MgTe3 [P-421m] by DFT-r2SCAN -> ΔEf -0.3 eV per atom
MgCdHgTe3 [P3m1, no. 156] by PET-MAD-S 1.6 (machine-learned potential) -> lowest zone-centre optic mode frequency (negative when imaginary) 13.89 1/cm